First-principles data

formula & symmetry & theory & calculated band gap [eV] & observed \\
\hline
tetragonal In$_2$TeS$_4$ & I4/m, no. 87 & r2SCAN+rVV10 & 1.85 & - \\
rhombohedral Cu$_4$SnP$_{10}$ & R3m, no. 160 & HSE06 & 0.96 & - \\
rhombohedral RbNiAsO$_4$ & R-3, no. 148 & HSE06 & 4.77 & - \\
stannite Ag$_2$ZnSnS$_4$ & - & HSE06 & 1.40 & - \\
breyite (CaSiO3) & P-1 & HSE06 & 6.59 & - \\
chalcopyrite AgGaSe2 & I-42d & HSE06+D3 & 1.52 & band gap 1.81 eV (298 K, direct) \\
TcGe63 & P-43m & HSE06 & 0.00 & - \\
orthorhombic BaIn$_2$Te$_4$ & Cccm, no. 66 & HSE06 & 1.65 & - \\